Q: What does PET-OMat-S (machine-learned potential) give for Ti_V (site 2 of 4) in AlV8Nb3 (P3m1) (1 in every 24 substituted)?
A: The ΔE_sub is 0.32 eV.

Task: estimate the DFT-PBEsol result for Sr_Ba in Ti2LaBaO6 (P4/mmm) (1 in every 4 substituted).
Answer: ΔE_sub -0.02 eV